First-principles data

| Compound | Case | Functional | VBM depth below vacuum [eV] |
|---|---|---|---|
| VSe2H | neutral v_Se center in a sheet, 48-atom host supercell | TASK | 5.33 |